Calculated properties

orthorhombic PtF4 (platinum tetrafluoride) [Fdd2, orthorhombic], hole transport by HSE06 with spin–orbit coupling (remark: The holes are so heavy that they may hop rather than move in bands, which the calculation assumes) -> S (600 K, doping 1e+18 cm⁻³) 845 uV/K, S (600 K, doping 1e+19 cm⁻³) 646 uV/K, S (600 K, doping 1e+20 cm⁻³) 448 uV/K, S (600 K, doping 1e+21 cm⁻³) 248 uV/K
Mg2SnO4 [P4122], electrons by HSE06 with spin–orbit coupling -> S (600 K, doping 1e+18 cm⁻³) -447 uV/K, S (600 K, doping 1e+19 cm⁻³) -253 uV/K, S (600 K, doping 1e+20 cm⁻³) -93 uV/K
rhombohedral CsZn2BO3Cl2 [R32, rhombohedral], electron carriers by HSE06 with spin–orbit coupling -> S (600 K, doping 1e+18 cm⁻³) -488 uV/K, S (600 K, doping 1e+19 cm⁻³) -293 uV/K, S (600 K, doping 1e+20 cm⁻³) -120 uV/K
alpha-gallium fluoride, hole transport by r²SCAN with spin–orbit coupling (remark: The holes are so heavy that they may hop rather than move in bands, which the calculation assumes) -> S (600 K, doping 1e+18 cm⁻³) 910 uV/K, S (600 K, doping 1e+19 cm⁻³) 712 uV/K, S (600 K, doping 1e+20 cm⁻³) 514 uV/K, S (600 K, doping 1e+21 cm⁻³) 315 uV/K
monoclinic AgP3S6 [P2/c, monoclinic], electron carriers by HSE06 with spin–orbit coupling -> S (600 K, doping 1e+18 cm⁻³) -690 uV/K, S (600 K, doping 1e+19 cm⁻³) -492 uV/K, S (600 K, doping 1e+20 cm⁻³) -296 uV/K, S (600 K, doping 1e+21 cm⁻³) -124 uV/K
rhombohedral BiScB2O6 [R-3, rhombohedral], electron carriers by r²SCAN with spin–orbit coupling -> S (600 K, doping 1e+18 cm⁻³) -746 uV/K, S (600 K, doping 1e+19 cm⁻³) -548 uV/K, S (600 K, doping 1e+20 cm⁻³) -351 uV/K, S (600 K, doping 1e+21 cm⁻³) -165 uV/K
Zr2Pd2AlBi [I-42d], electrons by r²SCAN with spin–orbit coupling (remark: The undoped crystal's own electrons and holes change the coefficient by 10 μV/K or more up to 10¹⁸ per cm³ at 600 K and up to 10¹⁹ at 900 K, and the second set's often at heavier doping and lower temperature too. Those values hang on the gap, and on giving electrons and holes the same relaxation time. HSE06 gives these bands a gap of 0.68 eV) -> S (600 K, doping 1e+18 cm⁻³) -455 uV/K, S (600 K, doping 1e+19 cm⁻³) -434 uV/K, S (600 K, doping 1e+20 cm⁻³) -250 uV/K, S (600 K, doping 1e+21 cm⁻³) -94 uV/K
monoclinic BiLaCaSrO6 [Pc, monoclinic], hole transport by r²SCAN with spin–orbit coupling (remark: The holes are so heavy that they may hop rather than move in bands, which the calculation assumes) -> S (600 K, doping 1e+18 cm⁻³) 820 uV/K, S (600 K, doping 1e+19 cm⁻³) 622 uV/K, S (600 K, doping 1e+20 cm⁻³) 423 uV/K, S (600 K, doping 1e+21 cm⁻³) 227 uV/K
Hf3TiO8 [I-42m], electrons by r²SCAN with spin–orbit coupling -> S (600 K, doping 1e+18 cm⁻³) -760 uV/K, S (600 K, doping 1e+19 cm⁻³) -562 uV/K, S (600 K, doping 1e+20 cm⁻³) -364 uV/K, S (600 K, doping 1e+21 cm⁻³) -170 uV/K
tetragonal BiTl3Cl6 [P4_2/m, tetragonal], electron carriers by r²SCAN with spin–orbit coupling -> S (600 K, doping 1e+18 cm⁻³) -581 uV/K, S (600 K, doping 1e+19 cm⁻³) -385 uV/K, S (600 K, doping 1e+20 cm⁻³) -200 uV/K, S (600 K, doping 1e+21 cm⁻³) -45 uV/K
NaCl-type rubidium bromide, hole transport by HSE06 with spin–orbit coupling -> S (600 K, doping 1e+18 cm⁻³) 777 uV/K, S (600 K, doping 1e+19 cm⁻³) 579 uV/K, S (600 K, doping 1e+20 cm⁻³) 382 uV/K, S (600 K, doping 1e+21 cm⁻³) 196 uV/K
tetragonal PdNa2H4 [I4/mmm, tetragonal], electron carriers by HSE06 with spin–orbit coupling -> S (600 K, doping 1e+18 cm⁻³) -579 uV/K, S (600 K, doping 1e+19 cm⁻³) -382 uV/K, S (600 K, doping 1e+20 cm⁻³) -196 uV/K, S (600 K, doping 1e+21 cm⁻³) -60 uV/K
trigonal Er2O2Se (erbium oxyselenide) [P-3m1, trigonal], hole transport by r²SCAN with spin–orbit coupling -> S (600 K, doping 1e+18 cm⁻³) 582 uV/K, S (600 K, doping 1e+19 cm⁻³) 385 uV/K, S (600 K, doping 1e+20 cm⁻³) 198 uV/K, S (600 K, doping 1e+21 cm⁻³) 72 uV/K
La3InO6 [Cmc21], electrons by HSE06 with spin–orbit coupling -> S (600 K, doping 1e+18 cm⁻³) -505 uV/K, S (600 K, doping 1e+19 cm⁻³) -310 uV/K, S (600 K, doping 1e+20 cm⁻³) -134 uV/K
orthorhombic Bi2MgCa2 [Cmc2_1, orthorhombic], hole transport by HSE06 with spin–orbit coupling -> S (600 K, doping 1e+18 cm⁻³) 92 uV/K, S (600 K, doping 1e+19 cm⁻³) 184 uV/K, S (600 K, doping 1e+20 cm⁻³) 87 uV/K
triclinic TiCa4N4 [P-1, triclinic], hole transport by r²SCAN with spin–orbit coupling -> S (600 K, doping 1e+18 cm⁻³) 728 uV/K, S (600 K, doping 1e+19 cm⁻³) 529 uV/K, S (600 K, doping 1e+20 cm⁻³) 334 uV/K, S (600 K, doping 1e+21 cm⁻³) 155 uV/K
orthorhombic PdZrGe [Pnma, orthorhombic], hole transport by HSE06 with spin–orbit coupling -> S (600 K, doping 1e+18 cm⁻³) -18 uV/K, S (600 K, doping 1e+19 cm⁻³) -16 uV/K, S (600 K, doping 1e+20 cm⁻³) 3 uV/K, S (600 K, doping 1e+21 cm⁻³) 67 uV/K
Ca3Al2O6 [I4/mmm], holes by r²SCAN with spin–orbit coupling -> S (600 K, doping 1e+18 cm⁻³) 619 uV/K, S (600 K, doping 1e+19 cm⁻³) 421 uV/K, S (600 K, doping 1e+20 cm⁻³) 225 uV/K, S (600 K, doping 1e+21 cm⁻³) 81 uV/K
monoclinic Ti3Pb2O8 [C2/m, monoclinic], electron carriers by r²SCAN with spin–orbit coupling -> S (600 K, doping 1e+18 cm⁻³) -669 uV/K, S (600 K, doping 1e+19 cm⁻³) -471 uV/K, S (600 K, doping 1e+20 cm⁻³) -280 uV/K, S (600 K, doping 1e+21 cm⁻³) -127 uV/K
delafossite CuPrO2, hole transport by r²SCAN with spin–orbit coupling -> S (600 K, doping 1e+18 cm⁻³) 854 uV/K, S (600 K, doping 1e+19 cm⁻³) 656 uV/K, S (600 K, doping 1e+20 cm⁻³) 459 uV/K, S (600 K, doping 1e+21 cm⁻³) 275 uV/K
rhombohedral NdKTe2 [R-3m, rhombohedral], electron carriers by DFT-HSE06 -> S (600 K, doping 1e+18 cm⁻³) -614 uV/K, S (600 K, doping 1e+19 cm⁻³) -416 uV/K, S (600 K, doping 1e+20 cm⁻³) -226 uV/K, S (600 K, doping 1e+21 cm⁻³) -80 uV/K
SrBAsO5 [P3121], holes by r²SCAN with spin–orbit coupling -> S (600 K, doping 1e+18 cm⁻³) 729 uV/K, S (600 K, doping 1e+19 cm⁻³) 530 uV/K, S (600 K, doping 1e+20 cm⁻³) 331 uV/K, S (600 K, doping 1e+21 cm⁻³) 122 uV/K
orthorhombic PO2F (phosphenic fluoride) [P2_12_12_1, orthorhombic], hole transport by HSE06 with spin–orbit coupling -> S (600 K, doping 1e+18 cm⁻³) 840 uV/K, S (600 K, doping 1e+19 cm⁻³) 642 uV/K, S (600 K, doping 1e+20 cm⁻³) 444 uV/K, S (600 K, doping 1e+21 cm⁻³) 247 uV/K
orthorhombic GeO2 (germanium dioxide) [Ama2, orthorhombic], hole transport by HSE06 with spin–orbit coupling (remark: The holes are so heavy that they may hop rather than move in bands, which the calculation assumes) -> S (600 K, doping 1e+18 cm⁻³) 881 uV/K, S (600 K, doping 1e+19 cm⁻³) 682 uV/K, S (600 K, doping 1e+20 cm⁻³) 484 uV/K, S (600 K, doping 1e+21 cm⁻³) 289 uV/K
trigonal AuMgLaP2 [P3m1, trigonal], electron carriers by HSE06 with spin–orbit coupling -> S (600 K, doping 1e+18 cm⁻³) -625 uV/K, S (600 K, doping 1e+19 cm⁻³) -429 uV/K, S (600 K, doping 1e+20 cm⁻³) -235 uV/K, S (600 K, doping 1e+21 cm⁻³) -85 uV/K
PrBi2O4Cl [P4/mmm], electrons by r²SCAN with spin–orbit coupling -> S (600 K, doping 1e+18 cm⁻³) -450 uV/K, S (600 K, doping 1e+19 cm⁻³) -256 uV/K, S (600 K, doping 1e+20 cm⁻³) -97 uV/K
monoclinic CdCN3H6Br3 (guanidinium tribromocadmate) [C2/c, monoclinic], electron carriers by r²SCAN with spin–orbit coupling -> S (600 K, doping 1e+18 cm⁻³) -490 uV/K, S (600 K, doping 1e+19 cm⁻³) -295 uV/K, S (600 K, doping 1e+20 cm⁻³) -123 uV/K
β-stannous fluoride, electron carriers by r²SCAN with spin–orbit coupling -> S (600 K, doping 1e+18 cm⁻³) -670 uV/K, S (600 K, doping 1e+19 cm⁻³) -472 uV/K, S (600 K, doping 1e+20 cm⁻³) -280 uV/K, S (600 K, doping 1e+21 cm⁻³) -121 uV/K
orthorhombic UNa2TeO7 [Ama2, orthorhombic], electron carriers by r²SCAN with spin–orbit coupling (remark: The electrons are so heavy that they may hop rather than move in bands, which the calculation assumes) -> S (600 K, doping 1e+18 cm⁻³) -801 uV/K, S (600 K, doping 1e+19 cm⁻³) -603 uV/K, S (600 K, doping 1e+20 cm⁻³) -404 uV/K, S (600 K, doping 1e+21 cm⁻³) -202 uV/K
orthorhombic GaInBa2S5 [Cmc2_1, orthorhombic], electron carriers by r²SCAN with spin–orbit coupling -> S (600 K, doping 1e+18 cm⁻³) -587 uV/K, S (600 K, doping 1e+19 cm⁻³) -389 uV/K, S (600 K, doping 1e+20 cm⁻³) -194 uV/K, S (600 K, doping 1e+21 cm⁻³) -45 uV/K
monoclinic Sn(SeO3)2 (tin(IV) selenite) [P2_1/c, monoclinic], hole transport by r²SCAN with spin–orbit coupling -> S (600 K, doping 1e+18 cm⁻³) 739 uV/K, S (600 K, doping 1e+19 cm⁻³) 541 uV/K, S (600 K, doping 1e+20 cm⁻³) 344 uV/K, S (600 K, doping 1e+21 cm⁻³) 156 uV/K
ZnC2O4 [P21/c], holes by r²SCAN with spin–orbit coupling -> S (600 K, doping 1e+18 cm⁻³) 769 uV/K, S (600 K, doping 1e+19 cm⁻³) 571 uV/K, S (600 K, doping 1e+20 cm⁻³) 372 uV/K, S (600 K, doping 1e+21 cm⁻³) 176 uV/K